When SnCuNb(010) surface (space group Pnma, No. 62) (film thickness 7.8 Å) is calculated with BEEF-vdW, the density of states within about 0.2 eV of the Fermi energy is 0.566 states/eV per atom.
When a neutral Ti monovacancy (site 1 of 2) in ordered Hf0.2Ti0.8C (space group C2/m, No. 12) (supercell size: 30 atoms) is calculated with EV93, the density of states within about 0.4 eV of the Fermi energy is 0.279 states/eV per atom.
When C substituting for Ge (site 1 of 5) in Sn5Ge5Si2 (space group P3m1) (1 in 15) is calculated with HSE, the substitution energy E_sub is 2.25 eV.
When BiCaSrKO5 (space group Imm2, No. 44) is calculated with r²SCAN, the atomic volume is 16.2 Å³ per atom.
We ran GGA-PBEsol on ordered PbS0.6Se0.4(110) surface (space group I4/mmm, No. 139) (film thickness 6.0 Å) and found that its E_vac − E_VBM is 4.34 eV.
When a freestanding sheet of Mo2WO8 is calculated with GGA-PBEsol, the density of states within about 0.4 eV of the Fermi energy is 0.278 states/eV per atom.
We ran r2SCAN+rVV10 on the (110) surface of WAs (space group I41md) (7.1 Å film) and found that its calculated energy gap is 0.00 eV.
When Pd4Cu5 (space group Immm) is calculated with PET-MAD-S 1.6 (machine-learned potential), the atomic volume is 13.1 Å³ per atom.
When SnLa2BaO6(001) surface (space group P21/c, No. 14) (film thickness 4.4 Å) is calculated with HSE, the E_vac − E_VBM is 4.16 eV.
We ran r2SCAN+rVV10 on a neutral Ta-on-Nb antisite defect (6-fold site) in ordered Ta0.5Nb0.5N (space group P321, No. 150) (supercell size: 36 atoms) and found that its density of states within about 0.4 eV of the Fermi energy is 0.111 states/eV per atom.
When a substitutional Al impurity at the Zn site in ZnIr2Fe (space group P4/mmm, No. 123) (1 out of 8) is calculated with r²SCAN (remark: doubtful: it includes the strain energy of another functional's geometry), the substitution energy E_sub is -1.58 eV.
When InAuTe2 (space group Pccm, No. 49) is calculated with PBEsol+D4 (remark: doubtful: it relaxed to a cell whose proportions differ from the given one's by over 8%), the K0 is 27 GPa.
When a substitutional In impurity at the Ti site (6-fold site) in TiO (titanium monoxide) (space group P-62m, No. 189) (1 out of 18) is calculated with OFR2 (remark: doubtful: it includes the strain energy of another functional's geometry), the substitution energy E_sub is 5.25 eV.
When a neutral Ba monovacancy (next to 4 Cu and 8 Sn) in Sn3CuBa2 (space group Fmmm, No. 69) (24-atom supercell, referenced to the pure elements) is calculated with r²SCAN, the energy of formation is 3.52 eV.
When SrBa2Cl6(100) surface (space group Immm, No. 71) (film thickness 10.1 Å) is calculated with r²SCAN, the surface energy σ is 0.29 J m-2.
When a neutral Ti monovacancy in Al3TiZr2 (space group P63/mmc, No. 194) (supercell size: 36 atoms) is calculated with HSE12s (remark: doubtful: the average over energy may be far from the value at the Fermi level itself, and can even change the other way), the density of states within about 0.4 eV of the Fermi energy is 0.593 states/eV per atom.